First-principles data

Formula  Space group  Case  Method  Remark  Result
sodium hexafluorocobaltate(III)  P21/c  -  r2SCAN+U  the magnetic order is undecided  largest local moment 3.16 Bohr magnetons; volume magnetization μ_0M 0.00 T; ferromagnetic stabilization energy relative to the lowest competing magnetic order 0.0 meV per magnetic atom
sodium hexabromoplatinate(IV)  Fm-3m  -  G0W0 with spin-orbit coupling  -  calculated VBM–CBM gap 2.9 eV
Ba1 S4 Sr1  C2  gap: HSE06, wavelength: 589, thickness: 500  r2SCAN+rVV10 with independent particles and HSE06's gap, at long wavelengths  -  n(0) (IPA) 2.20; zero-frequency birefringence at the independent-particle level 0.414
K3Ag3As2  I-43m  -  DFT (r2SCAN)  -  ΔE_f -0.2 eV/atom
Eu2Ir2AsP  Pmc21  -  DFT (r2SCAN)  -  largest local moment 6.68 Bohr magnetons; volume magnetization μ_0M 1.24 T; Fermi-level spin polarization magnitude 69 %; ferromagnetic stabilization energy relative to the lowest competing magnetic order 2 meV per magnetic atom
molybdenum ferrite  P4122  -  r2SCAN+U  -  ΔE_f -1.7 eV/atom
Bi1 Cl1 Cu3 O8 Se2  Pmmn  -  r2SCAN+rVV10  -  E_AFM − E_FM at the same geometry -0.1 meV per magnetic atom; Δ(E_↑↓ − E_↑↑) per 1% increase in cell volume 0.01 meV per magnetic atom; ratio of magnetic moment magnitudes, parallel to antiparallel spin order 1.00; volume change on going from antiparallel to parallel spin order 0.00 %
MgTeO3·6H2O  R3  -  DD-r2SCANH with spin-orbit coupling  -  calculated VBM–CBM gap 7.8 eV
sodium hexafluoroarsenate  Fm-3m  -  DFT (r2SCAN)  -  G 10.5 GPa; elastic modulus (E) 28 GPa
K1 Ni2 P2  I4/mmm  -  DFT (PBE)  -  calculated VBM–CBM gap 0.0 eV
bismuth ferrite  Ima2  -  r2SCAN+U  -  ΔE_f -1.5 eV/atom
Cl5 Cu1 Na1 Tl2  C2/c  -  DFT (r2SCAN)  -  magnetization M 0.1 μB per atom
2D layered perovskite cesium antimony iodide  -  -  hybrid DFT (HSE06)  -  calculated smallest valence-to-conduction band separation at the same k-point 1.86 eV
Au2 Ca1 Na1 Sb2  P3m1  -  r2SCAN+rVV10  -  mean atomic volume 23 Å3/atom
Na5 O12 Pu3  R-3  element: Na  PET-OMat, harmonic (on a structure that the potential relaxed and DFT didn't)  -  wavenumber of the lowest-lying q = 0 optical phonon computed with an ML potential (negative for an unstable mode) -30 cm-1; ML-potential frequency of the top Gamma-point phonon excluding the LO shift 751 cm-1; MLIP-predicted frequency of the softest cell-doubling mode (negative for an unstable mode) -42 cm-1; most negative phonon frequency (MLIP, 0 if no imaginary modes) -42 cm-1; maximum phonon frequency (machine-learning potential) 808 cm-1
Hg1 I4 K2  P21  -  r2SCAN+rVV10  -  magnetization M 0.0 μB per atom